{"formula": "Ba₂CuHgO₄", "sg": "P4/mmm", "case": "-3% biaxial strain in the (001) plane", "xc": "MACE-MPA-0 (machine-learned potential)", "lowest optical phonon at the zone centre (negative if imaginary) [cm⁻¹]": 54.19}
{"formula": "Au₃Co₃Fe₂", "sg": "Pmmm", "xc": "PBE", "formation energy [eV/atom]": 0.1}
{"formula": "N₂RuW", "sg": "P3m1", "xc": "PET-OMat-S (machine-learned potential)", "elastic constant C44 [GPa]": 26.70}
{"formula": "In₃Lu", "sg": "Pm3̄m", "xc": "rSCAN", "density of states within about 0.2 eV of the Fermi level [states/eV per atom]": 0.406}